{"compound": "α-sodium manganese(III) oxide", "system": "double counting: following, kelvin: 600", "method": "PBEsol+DMFT at 600 K", "DMFT magnetic-ion character of the band-edge states (lesser of the two edge values, 0 if there is no gap or a broad band defines it) [%]": 54, "DMFT average long-lived local moment per Mn atom [μ_B]": 3.9}
{"compound": "Cs2TaNbO6 (cesium tantalum niobium oxide)", "space_group": "C2/m", "method": "DFT-r2SCAN", "density ρ [g/cm3]": 5.93, "cohesive energy Ec [eV per atom]": 6.06}
{"compound": "BaF2", "space_group": "P4/nmm", "system": "compare: structure", "method": "LDA against the same structure", "relative energy ΔE_LDA with respect to the trial's reported lower-energy structure [meV per atom]": 54}
{"compound": "ReTcBr8 (rhenium technetium bromide)", "space_group": "Pc", "method": "r2SCAN+rVV10", "largest atom-resolved magnetic moment [μ_B]": 1.85, "μ_0M_s [T]": 0.00}
{"compound": "NbFe6Au2Ge4 (niobium iron gold germanide)", "space_group": "P6/mmm", "method": "DFT-r2SCAN", "density ρ [g/cm3]": 9.82, "decomposition energy (negative if stable) [meV per atom]": 97, "cohesive energy Ec [eV per atom]": 4.39, "density of states at the Fermi level [per eV per atom]": 0.35}
{"compound": "Na3VCl6 (sodium vanadium chloride)", "space_group": "P-31c", "method": "DFT-PBE", "largest atom-resolved magnetic moment [μ_B]": 1.70, "μ_0M_s [T]": 0.00, "FM stabilisation energy against the most favourable competing order [meV per magnetic atom]": -1}
{"compound": "Cs-Ba-Bi compound CsBaBi", "space_group": "P4/nmm", "method": "DFT-r2SCAN", "net spin moment [Bohr magnetons per atom]": 0.00}
{"compound": "Li-Sr-Cd compound LiSr2Cd", "space_group": "Fm-3m", "method": "DFT-r2SCAN", "net spin moment [Bohr magnetons per atom]": 0.00}
{"compound": "Zn2(BO3)(OH)", "space_group": "P21", "method": "DFT-r2SCAN", "r2SCAN electronic dielectric constant": 2.72}
{"compound": "BaCd(SO4)2", "space_group": "P-3", "method": "DFT-HSE06", "volume per atom [A^3/atom]": 15.0}
{"compound": "Ba2YAlO5 (barium yttrium aluminum oxide)", "space_group": "P21/m", "method": "G0W0@r2SCAN (with r2SCAN's spin-orbit coupling added)", "theoretical direct QP gap (G₀W₀+SOC) [eV]": 5.82, "theoretical direct QP gap minus fundamental QP gap (G_0W_0, SOC included) [eV]": 0.02}
{"compound": "Ni-Pt-Zn compound Ni3Pt5Zn2", "space_group": "Cmmm", "method": "DFT-r2SCAN", "net spin moment [Bohr magnetons per atom]": 0.34}